At the r²SCAN+rVV10 level, Ge2SSe2Te in No. 156 shows a density of states within about 0.2 eV of the Fermi level of 0.398 states/eV per atom.
At the rVV10 level, CF5NS2 in No. 2 (at a pressure of 1 GPa) shows a lowest optical phonon at the zone centre (negative if imaginary) of 44.95 cm⁻¹.